{"compound": "tetragonal Ba2PbSnO6", "space_group": "P4/mmm", "method": "WC", "remark": "doubtful: it includes the strain energy of another functional's geometry", "formation enthalpy [eV atom⁻¹]": -1.95}
{"compound": "Pd3Zn3SnGe", "space_group": "Pm", "method": "DFT-PBE", "remark": "doubtful: it includes the strain energy of another functional's geometry", "formation enthalpy [eV atom⁻¹]": -0.32}
{"compound": "Zr4GeO10", "space_group": "R-3m", "method": "DFT-PBE", "remark": "doubtful: it includes the strain energy of another functional's geometry", "formation enthalpy [eV atom⁻¹]": -2.84}
{"compound": "trigonal Au2CuIn3", "space_group": "P-3m1", "method": "DFT-PBEsol", "remark": "doubtful: it includes the strain energy of another functional's geometry", "formation enthalpy [eV atom⁻¹]": -0.14}
{"compound": "trigonal Cd2BiPTe6", "space_group": "P31m", "method": "DFT-PBE", "formation enthalpy [eV atom⁻¹]": -0.04}
{"compound": "YAlO3", "space_group": "C2/m", "method": "DFT-PBE", "formation enthalpy [eV atom⁻¹]": -3.10, "measured": "YAlO3 (perovskite, Pnma): formation enthalpy = -1813.4 kJ/mol (298 K)"}
{"compound": "tetragonal Sb2OS2", "space_group": "P4/nmm", "method": "PBE+D3(BJ)", "formation enthalpy [eV atom⁻¹]": -0.69}
{"compound": "monoclinic MgZn2O3", "space_group": "Cm", "system": "Cm atomic arrangement with 44% mixed pairs", "method": "DFT-PBEsol", "remark": "doubtful: it includes the strain energy of another functional's geometry", "formation enthalpy [eV atom⁻¹]": -1.84}